Simulation summary

Q: What does hybrid DFT (HSE06) give for a neutral Ba vacancy in Ba2MgAu4Zn3 (space group P-4m2) (30-atom cell)?
A: The average DOS within approximately ±0.4 eV of the Fermi level is 0.400 states/eV per atom.

Q: What does DFT-PBEsol give for Nb₃WV₂C₆ (space group No. 6)?
A: The average DOS within approximately ±0.4 eV of the Fermi level is 0.444 states/eV per atom.

Task: estimate the rVV10 result for a Na(Hf) center in HfSe₃ (space group No. 11) (dopant: Na, 25%).
Answer: average DOS within approximately ±0.4 eV of the Fermi level 0.276 states/eV per atom

Task: estimate the DFT (r2SCAN) result for a B(C) center (next to 3 Ta and 3 Ti) in TaTi₂C₃ (space group No. 164) (substituted fraction x = 1/12).
Answer: average DOS within approximately ±0.4 eV of the Fermi level 0.228 states/eV per atom

Task: estimate the rVV10 result for Gd substituting for Hf in 1T-HfTe2 (space group P-3m1) (1 in 9).
Answer: average DOS within approximately ±0.4 eV of the Fermi level 0.234 states/eV per atom, degree of spin polarisation around EF 0.51 %, net spin magnetic moment per cell 6.928 μB and maximum spin magnetic moment on a single atom 6.929 μB

Q: What does optPBE-vdW give for an Al(Ge) center (site 2 of 2) in Ge₂Si₅C₅Sn₂ (space group No. 160) (substituted fraction x = 1/6)?
A: The average DOS within approximately ±0.4 eV of the Fermi level is 0.146 states/eV per atom.

Q: What does DFT (r2SCAN) give for a Sr(Ba) center in BaCu₄O₄ (space group No. 125) (substituted fraction x = 1/4)?
A: The average DOS within approximately ±0.4 eV of the Fermi level is 0.567 states/eV per atom, the degree of spin polarisation around EF is -32.40 %, the net spin magnetic moment per cell is 7.96 μB and the maximum spin magnetic moment on a single atom is 0.383 μB.

Q: What does DFT-PBEsol give for Rh₃GeBi₂ (space group No. 36)?
A: The average DOS within approximately ±0.4 eV of the Fermi level is 0.530 states/eV per atom, the Hill-averaged shear modulus GH is 42.19 GPa, the Hill Young's modulus EH is 115.1 GPa, the Poisson's ratio (Hill) is 0.364, the longitudinal sound speed in the polycrystalline material is 4.074 km s⁻¹ and the transverse elastic wave velocity in the polycrystal is 1.884 km s⁻¹.

Q: What does DFT (r2SCAN) give for a Pt(Nb) center (12-fold site) in Nb₅Se₄ (space group No. 87) (dopant: Pt, 6.67%)?
A: The average DOS within approximately ±0.4 eV of the Fermi level is 0.507 states/eV per atom.

Task: estimate the WC result for Pt substituting for V in V (space group Im-3m) (3.12% Pt).
Answer: average DOS within approximately ±0.4 eV of the Fermi level 1.488 states/eV per atom

Q: What does r2SCAN+SOC give for a Sn(In) center in Ca₈PtIn₂ (space group No. 2) (substituted fraction x = 1/6)?
A: The average DOS within approximately ±0.4 eV of the Fermi level is 0.626 states/eV per atom.

Q: What does DFT (r2SCAN) give for Cr substituting for Mo in V5MoFe2 (space group I4/mmm) (1 in 4)?
A: The average DOS within approximately ±0.4 eV of the Fermi level is 0.653 states/eV per atom.

Q: What does hybrid DFT (HSE06) give for an As(Co) center in C15 TiCo₂ (substituted fraction x = 1/16)?
A: The average DOS within approximately ±0.4 eV of the Fermi level is 0.835 states/eV per atom.

Task: estimate the MS0 result for a Ca(W) center (12-fold site) in β-W (substituted fraction x = 1/32).
Answer: average DOS within approximately ±0.4 eV of the Fermi level 0.541 states/eV per atom

Task: estimate the DFT-PBEsol result for La₂RuRh₃Si₂P₂ (space group No. 5).
Answer: average DOS within approximately ±0.4 eV of the Fermi level 0.532 states/eV per atom and ΔH_mix relative to LaRu₂SiP (I4mm) and LaRh₂SiP (I4mm) 0.835 meV/atom

Q: What does HISS give for a neutral V-on-Ta antisite (site 2 of 2) in TiTa2VC3 (space group R3m) (28-atom cell)?
A: The average DOS within approximately ±0.4 eV of the Fermi level is 0.395 states/eV per atom.

Task: estimate the DFT-PBEsol result for a Mn(Cu) center (site 2 of 3) in TiCu₃Zn₄ (space group No. 123) (substituted fraction x = 1/12).
Answer: average DOS within approximately ±0.4 eV of the Fermi level 0.450 states/eV per atom

Q: What does DFT (LDA) give for Ti₆PdBi (space group No. 200)?
A: The average DOS within approximately ±0.4 eV of the Fermi level is 1.191 states/eV per atom.

Task: estimate the optB86b-vdW result for YZr₄O₉ (space group No. 1) (remark: doubtful: the average over energy may be far from the value at the Fermi level itself, and can even change the other way).
Answer: average DOS within approximately ±0.4 eV of the Fermi level 0.304 states/eV per atom

Q: What does DFT-PBEsol give for LaCuPdSb2 (space group Cmme)?
A: The average DOS within approximately ±0.4 eV of the Fermi level is 0.412 states/eV per atom.

Q: What does DFT-PBEsol give for a neutral Vac(Ca) center (next to 6 Au, 2 Ca and 6 Sn) in Ca₂Au₃Sn₂ (space group No. 12) (42-site supercell)?
A: The average DOS within approximately ±0.4 eV of the Fermi level is 0.359 states/eV per atom.

Q: What does DFT (r2SCAN) give for a neutral Vac(Cu) center in PdCuIn₄ (space group No. 97) (24-site supercell)?
A: The average DOS within approximately ±0.4 eV of the Fermi level is 0.397 states/eV per atom.

Task: estimate the hybrid DFT (HSE06) result for TaIr₄Al₅ (space group No. 123).
Answer: average DOS within approximately ±0.4 eV of the Fermi level 0.175 states/eV per atom

Q: What does rMS-RPBEl give for vanadium at the molybdenum position in Mo₂GaC MAX phase (space group No. 194) (substituted fraction x = 1/16)?
A: The average DOS within approximately ±0.4 eV of the Fermi level is 0.577 states/eV per atom.

Task: estimate the DFT (r2SCAN) result for a Pd(Pt) center in BaPt₂Al₂ (space group No. 139) (dopant: Pd, 10%).
Answer: average DOS within approximately ±0.4 eV of the Fermi level 0.438 states/eV per atom

Q: What does HSE12 give for Ca₂Pd₆Si (space group No. 166)?
A: The average DOS within approximately ±0.4 eV of the Fermi level is 0.198 states/eV per atom.

Q: What does MVS give for BaPdZn₂ (space group No. 160)?
A: The average DOS within approximately ±0.4 eV of the Fermi level is 0.541 states/eV per atom.

Q: What does DFT-PBEsol give for a neutral Vac(Ta) center in TaMoIr₂Co₄ (space group No. 38) (32-site supercell) (remark: doubtful)?
A: The average DOS within approximately ±0.4 eV of the Fermi level is 0.991 states/eV per atom and the maximum spin magnetic moment on a single atom is 1.089 μB.

Q: What does r2SCAN+D3(BJ)+SOC give for a Zr(Sr) center in Sr₂Pt₂Sn (space group No. 2) (substituted fraction x = 1/12)?
A: The average DOS within approximately ±0.4 eV of the Fermi level is 0.503 states/eV per atom.

Task: estimate the r2SCAN+D3(BJ)-ATM+SOC result for a neutral Vac(Nb) center (site 1 of 4) in Nb₄MoCN₄ (space group No. 156) (40-site supercell).
Answer: average DOS within approximately ±0.4 eV of the Fermi level 0.175 states/eV per atom

Task: estimate the HISS result for BaNiGe (space group Pnma).
Answer: average DOS within approximately ±0.4 eV of the Fermi level 0.377 states/eV per atom

Task: estimate the hybrid DFT (HSE06) result for a neutral Vac(Al) center (site 3 of 3) in CaCu₆Al₆ (space group No. 12) (26-site supercell).
Answer: average DOS within approximately ±0.4 eV of the Fermi level 0.284 states/eV per atom